Calculated properties

Hf-doped layered hexagonal Al0.75Sc0.25N with charge-compensating cation vacancies (Hf on 6.25%, vacancies on 2.08% of cation sites), layers held flat, clamped to the wurtzite phase's (0001) plane at +2% biaxial strain, one quasi-random Al32Sc12Hf3N48 cell by HSE06 on r2SCAN+rVV10 geometries (remark: this method missed its lab check) => theoretical electronic band gap (counting any defect levels) 2.77 eV
a bilayer of MoSiGeN4 (N-Si-N-Mo-N-Ge-N from the bottom) on WSi2N4 in AbBcBbA BaAcAaB stacking, sites lettered from the bottom, anions in capitals, strained to a common lattice by rev-vdW-DF2 with spin-orbit coupling (remark: not checked against measurements) => theoretical electronic band gap 1.32 eV